## gas-phase ligand-exchange TS for Ti(CH3)Cl3 + Zn(C2H5)2 → Ti(C2H5)(CH3)Cl2 + Zn(C2H5)Cl, via the spin-singlet route
ωB97X-D3(BJ) results
Zn-Cl distance (forming bond): 2.38 Å
Zn-Cl Mayer bond order (forming bond): 0.46